First-principles data

Crystal	System	Method	Remark	Defect concentration for a 10% reduction in lattice thermal conductivity at 300 K [cm⁻³]	Defect concentration for a 50% reduction in lattice thermal conductivity at 300 K [cm⁻³]
beta-Si$_3$N$_4$	arsenic dopant on a nitrogen site, 6h N site, charge +2, As relaxed off the site, like an interstitial beside a vacancy, no free-carrier scattering, averaged over directions	PBEsol (partly with r2SCAN force constants) + T-matrix and Boltzmann transport	the same calculation in r2SCAN missed its lab check on dopants that give free carriers; the defect's scattering is probably a little low; this method makes the pure crystal's conductivity far too high; a defect's relative effect may be much too large	1.8e+18	2.9e+19
diamond cubic Si	gold interstitial, charge +1, no free-carrier scattering	r2SCAN + T-matrix and Boltzmann transport	this method missed its lab check on dopants that give free carriers; rough, as an atom is too loosely held to be harmonic	1.4e+18	2.8e+19